First-principles data

wurtzite AlAs, (11-20)-oriented surface, 10.0 Å film by PBE+D3(BJ)-ATM -> electron affinity 3.88 eV; vs lab value: AlAs (F-43m): electron affinity = 3.5 eV (300 K)
MgCd2Cl6 in P-31m, sheet, 3 layers by PBE+D3(BJ) -> electron affinity 4.06 eV
chalcopyrite SnZnAs2, (110)-oriented surface, 10.3 Å film by r2SCAN -> electron affinity 4.53 eV
WMoO4 in Cm, sheet, 2 layers by PBE+D3(BJ) -> electron affinity 5.38 eV
rutile MgF2 in P42/mnm, (001) surface, 7.5 Å film by PW91 -> electron affinity 1.79 eV
α-GeTe in R3m, No. 160, (11-20)-oriented surface, 6.2 Å film by HSE06@PBE -> electron affinity 4.16 eV; vs lab value: GeTe (R3m): electron affinity = 4.2 eV (2e+20 carriers per cm³, from Al-Al2O3-GeTe junction, tunnelling)
hafnium oxide (HfO2) in P42/nmc, No. 137, (100)-oriented surface, 3.6 Å film by PBE -> electron affinity 2.14 eV; vs lab value: HfO2 (phase not stated): electron affinity = 2.5 eV
thorite (ThSiO4), (110)-oriented surface, 10.1 Å film by HSEsol -> electron affinity 2.34 eV
WTeO6 in R-3, (10-10) surface, 4.4 Å film by PBEsol -> electron affinity 7.58 eV
indium gallium sulfide (In2GaS3), 2D slab by HSE06@PBE -> electron affinity 4.18 eV
tin silicide (SnSi5) in Imm2, No. 44, (010)-oriented surface, 17.8 Å film, hydrogen-capped by PBE -> electron affinity 3.78 eV
wurtzite AlP in P63mc, (11-20) surface, 5.8 Å film by AM05 -> electron affinity 4.40 eV
NaCl-type RbBr, (110)-oriented surface, 14.9 Å film by LDA -> electron affinity 2.14 eV
AlGaNAs in P3m1, No. 156, (11-20)-oriented surface, 7.0 Å film by PBEsol -> electron affinity 3.99 eV
Al2NP in P3m1, (11-20) surface, 5.2 Å film by r2SCAN -> electron affinity 3.75 eV
Si2CGe in Pmc21, No. 26, (110)-oriented surface, 6.0 Å film by PBE+D3 -> electron affinity 4.47 eV
zinc-blende MgO, (110)-oriented surface, 11.4 Å film by MS2 -> electron affinity 2.42 eV; vs lab value: MgO (rocksalt, Fm-3m): electron affinity = 0.85 eV (300 K)
monoclinic GaTe in C2/m, sheet, 1 layer by LDA -> electron affinity 3.73 eV
GeSc2S4 in I-4m2, No. 119, (100)-oriented surface, 7.8 Å film by PBE -> electron affinity 3.99 eV
Li2BaGeS4 in I-42m, No. 121, (100)-oriented surface, 16.7 Å film by vdW-DF-cx -> electron affinity 3.79 eV
chalcopyrite MgSiAs2, (110)-oriented surface, 10.5 Å film by HSEsol -> electron affinity 4.09 eV
ordered Zr0.5Ti0.5O2 in P2/c, No. 13, (001)-oriented surface, 10.2 Å film by PBEsol -> electron affinity 3.84 eV
wurtzite BeO in P63mc, No. 186, (11-20)-oriented surface, 5.4 Å film by PW91 -> electron affinity 1.54 eV; vs lab value: BeO (P63mc): electron affinity = 1.5 eV
BiSbSe3 in R3m, No. 160, 2D slab, 1 layer by PBE+D3(BJ) (remark: doubtful) -> electron affinity 4.87 eV
w-AlN, (10-10)-oriented surface, 13.5 Å film by r2SCAN -> electron affinity 2.56 eV; vs lab value: AlN (wurtzite, P63mc): electron affinity = 1.9 eV (298 K)
Al2Ga3P4As in R3m, No. 160, (11-20)-oriented surface, 5.9 Å film by r2SCAN+D3(BJ)-ATM -> electron affinity 4.97 eV
ordered Ge0.5Si0.5O2 in I41md, No. 109, (110)-oriented surface, 6.5 Å film by HSE06 -> electron affinity 4.90 eV
BN in P-6m2, No. 187, 2D slab, 4 layers by HSE06 (remark: doubtful) -> electron affinity 0.98 eV; vs lab value: BN (cubic, F-43m): electron affinity = -0.3 eV
3R-MoS2 in R3m, sheet, 3 layers by r2SCAN+rVV10 (remark: doubtful) -> electron affinity 4.44 eV; vs lab value: MoS2 (P63/mmc): electron affinity = 4 eV
bismuth sulfide (Bi2S3) in R-3m, No. 166, 2D slab, 2 layers by r2SCAN+D3(BJ) -> electron affinity 5.23 eV
potassium iodide (KI) in Fm-3m, No. 225, (001)-oriented surface, 10.5 Å film by HSE06@PBE -> electron affinity 1.42 eV; vs lab value: KI (Fm-3m): electron affinity = 1.1 eV
chalcopyrite GaCuS2, (110)-oriented surface, 3.8 Å film by PBE -> electron affinity 3.72 eV